Calculated properties

At the r2SCAN level, PtRhV₂H in P4/mmm, no. 123 shows an electrons per atom (filled shells, H 1s) of 1.1 and a band centre from the Fermi level (filled shells, H 1s) of -8.24 eV.

According to r2SCAN, Ga₂Mn₅B₂ in Cmce, no. 64 has an electrons per atom (filled shells, B 2p) of 2.8 and a band centre from the Fermi level (filled shells, B 2p) of -4.59 eV.

According to r2SCAN, TeOF2 in P21 has an electrons per atom (filled shells, F 2p) of 5.6 and a band centre from the valence band top (filled shells, F 2p) of -2.67 eV.

At the r²SCAN+U level, BaFe₂P₄O₁₄ in C2/c, no. 15 shows an electrons per atom (filled shells, Ba 5p) of 6.0, a band centre from the valence band top (filled shells, Ba 5p) of -10.56 eV, an electrons per atom (filled shells, Fe 3d) of 5.6, a band centre from the valence band top (filled shells, Fe 3d) of -5.81 eV, an electrons per atom (filled shells, P 3p) of 1.1 and a band centre from the valence band top (filled shells, P 3p) of -5.32 eV.